Simulation summary

compound; space group; case; theory; remark; result
Ti6RuBi; Pm-3; at 6 GPa; HSEsol+SOC; -; density of states N(E) averaged over approximately EF ± 0.2 eV 0.617 states/eV per atom
Ag3AsS4; Pmn21; +2% biaxial strain in the (100) plane; HSE06; -; CBM effective mass 0.21 m0
MgAu8; I4/mmm; -; vdW-DF-cx; doubtful: it includes the strain energy of another functional's geometry; formation energy per atom -0.2 eV per atom
Bi4Sb2Se9; Cm, #8; -; PET-OMat-S+D3(BJ) (machine-learned potential); -; formation energy per atom -0.4 eV per atom
CdPbRb2; Cmcm, #63; -; r²SCAN; -; "G_VRH 6.46 GPa; VRH Young's modulus 16.58 GPa; Poisson's ratio (Voigt–Reuss–Hill average) 0.283; speed of sound (longitudinal, polycrystalline) 2.122 km/s; polycrystalline transverse sound velocity 1.168 km/s"
Y6ScInN8; P2/m; +1.6% uniaxial strain along [100]; GGA-PBEsol; -; theoretical minimum direct band gap 0.392 eV
SnGe4C; Cm; -1.5% uniaxial strain along [001], other dimensions held; HSE06; -; density of states N(E) averaged over approximately EF ± 0.2 eV 0.060 states/eV per atom
Pt4Si5V; P3m1, #156; -; GGA-PBEsol; -; formation energy per atom -0.5 eV per atom
CFe2LaZn2; P4/mmm, #123; same cell size and shape as LaRu2Zn2C; mBEEF; -; magnetic moment per atom 0.7 μ_B/atom
LuNbO4; I4_1/a, #88; same cell size and shape as LuBiO4; HSE06; -; "average distance from each atom to its closest neighbor 1.955 Å; average Nb-site bond length (4 nearest neighbors) 1.872 Å"
In3Np; Pm-3m, #221; -; TASK; -; magnetic moment per atom 0.0 μ_B/atom
Bi10La6NbTi; P-31m, #162; (0001) biaxial strain, ε = -1%; GGA-PBEsol; -; cell volume per atom 28 Å³ per atom
Cu3Pd4Sn2; C2/m, #12; (100) biaxial strain, ε = -1%; BLYP; -; density of states N(E) averaged over approximately EF ± 0.2 eV 0.280 states/eV per atom
As2GaIn6Sb5; R3m, #160; -; MACE-MPA-0 (machine-learned potential); -; "elastic modulus C44 15.46 GPa; Poisson's ratio (Voigt–Reuss–Hill average) 0.314; empirical-model Hv 2.787 GPa; speed of sound (longitudinal, polycrystalline) 3.557 km/s; polycrystalline transverse sound velocity 1.852 km/s; Debye characteristic temperature from elastic data 191.5 K"
C6H2Cl4; P2_1/c, #14; -; r²SCAN+D3(BJ); -; theoretical VBM–CBM gap 3.7 eV
AuS2Sc; R-3m, #166; -; GGA-PBEsol; -; cell volume per atom 18 Å³ per atom